Simulation summary

formula, symmetry, functional, energy at which direct absorption first reaches 1 per micrometre [eV], calculated onset energy in excess of the band gap E_g [eV], energy at which direct absorption first reaches 10 per micrometre [eV], direct absorption coefficient at 589 nm [per μm], ideal solar conversion efficiency of a 0.5 micron thick PV cell without phonon-assisted absorption [%]
RbIn₂UBr₆, "R3, no. 146", r²SCAN+U shifted to the HSE06 gap, 3.00, 0.09, 4.43, 0.00, 4.3